Calculated properties

| Crystal | Space group | System | Theory | Result |
|---|---|---|---|---|
| GaAl5N3As3 | P1 | neutral N vacancy (site 1 of 3), 24-atom cell, from the pure elements | PBEsol | E_f 2.74 eV |
| Rb2CdCl2Br2 | I4/mmm, #139 | - | r2SCAN+D4 | formation energy -1.86 eV per atom |